First-principles data

At the r²SCAN shifted to the HSE06 gap level, Ag2Ta2(P2O7)3 (P63/m) shows an onset of direct absorption at 1 per μm of 3.58 eV, a theoretical onset above band gap of 0.15 eV, an onset of direct absorption at 10 per μm of 3.69 eV, a direct absorption at 589 nm of 0.00 per μm and an efficiency of an ideal solar cell 0.5 μm thick by direct absorption of 1.0 %.
According to r²SCAN+U shifted to the HSE06 gap, LiMgCoF$_{6}$ (P4$_{2}$nm) has an onset of direct absorption at 1 per μm of 4.30 eV, a theoretical onset above band gap of 0.01 eV, an onset of direct absorption at 10 per μm of 5.05 eV, a direct absorption at 589 nm of 0.00 per μm and an efficiency of an ideal solar cell 0.5 μm thick by direct absorption of 0.0 %.
At the r²SCAN+U shifted to the HSE06 gap level, CoSnF$_{6}$ (R$\bar{3}$) shows an onset of direct absorption at 1 per μm of 5.34 eV, a theoretical onset above band gap of 1.16 eV, an onset of direct absorption at 10 per μm of 6.55 eV, a direct absorption at 589 nm of 0.00 per μm and an efficiency of an ideal solar cell 0.5 μm thick by direct absorption of 0.0 %.
According to r²SCAN+rVV10 shifted to the HSE06 gap, CsRbBeI$_{4}$ (P2$_{1}$/m) has an onset of direct absorption at 1 per μm of 5.22 eV, a theoretical onset above band gap of 0.19 eV, an onset of direct absorption at 10 per μm of 5.59 eV, a direct absorption at 589 nm of 0.00 per μm and an efficiency of an ideal solar cell 0.5 μm thick by direct absorption of 0.0 %.
At the r²SCAN+rVV10 shifted to the HSE06 gap level, CsKNaCl$_{3}$ (P2$_{1}$/m) shows an onset of direct absorption at 1 per μm of 6.25 eV, a theoretical onset above band gap of 0.19 eV, an onset of direct absorption at 10 per μm of 7.15 eV, a direct absorption at 589 nm of 0.00 per μm and an efficiency of an ideal solar cell 0.5 μm thick by direct absorption of 0.0 %.
At the r²SCAN+U shifted to the HSE06 gap level, Cs$_{2}$NiSF$_{6}$ (I4/mmm) shows an onset of direct absorption at 1 per μm of 4.40 eV, a theoretical onset above band gap of 0.32 eV, an onset of direct absorption at 10 per μm of 5.31 eV, a direct absorption at 589 nm of 0.00 per μm and an efficiency of an ideal solar cell 0.5 μm thick by direct absorption of 0.0 %.
At the r²SCAN shifted to the HSE06 gap level, Li$_{2}$WSiN$_{4}$ (I$\bar{4}$) shows an onset of direct absorption at 1 per μm of 4.20 eV, a theoretical onset above band gap of 0.43 eV, an onset of direct absorption at 10 per μm of 4.76 eV, a direct absorption at 589 nm of 0.00 per μm and an efficiency of an ideal solar cell 0.5 μm thick by direct absorption of 0.0 %.
At the r²SCAN shifted to the HSE06 gap level, PrP$_{3}$O$_{9}$·3H$_{2}$O (P$\bar{6}$) (remark: 4f levels left out) shows an onset of direct absorption at 1 per μm of 8.01 eV, a theoretical onset above band gap of 0.65 eV, an onset of direct absorption at 10 per μm of 8.85 eV, a direct absorption at 589 nm of 0.00 per μm and an efficiency of an ideal solar cell 0.5 μm thick by direct absorption of 0.0 %.
At the r²SCAN+rVV10 shifted to the HSE06 gap level, GaSeI (Pca2$_{1}$) shows an onset of direct absorption at 1 per μm of 2.97 eV, a theoretical onset above band gap of 0.04 eV, an onset of direct absorption at 10 per μm of 3.34 eV, a direct absorption at 589 nm of 0.00 per μm and an efficiency of an ideal solar cell 0.5 μm thick by direct absorption of 4.9 %.
At the r²SCAN shifted to the HSE06 gap level, Hf$_{2}$ON$_{2}$ (P1) shows an onset of direct absorption at 1 per μm of 3.73 eV, a theoretical onset above band gap of 0.57 eV, an onset of direct absorption at 10 per μm of 4.26 eV, a direct absorption at 589 nm of 0.00 per μm and an efficiency of an ideal solar cell 0.5 μm thick by direct absorption of 1.0 %.
According to r²SCAN+rVV10 shifted to the HSE06 gap, C6H7ClO4S (P212121) has an onset of direct absorption at 1 per μm of 5.56 eV, a theoretical onset above band gap of 0.11 eV, an onset of direct absorption at 10 per μm of 5.66 eV, a direct absorption at 589 nm of 0.00 per μm and an efficiency of an ideal solar cell 0.5 μm thick by direct absorption of 0.0 %.
According to r²SCAN+rVV10 shifted to the HSE06 gap, Rb$_{2}$PdCl$_{3}$F (Amm2) has an onset of direct absorption at 1 per μm of 4.06 eV, a theoretical onset above band gap of 0.83 eV, an onset of direct absorption at 10 per μm of 4.80 eV, a direct absorption at 589 nm of 0.00 per μm and an efficiency of an ideal solar cell 0.5 μm thick by direct absorption of 0.6 %.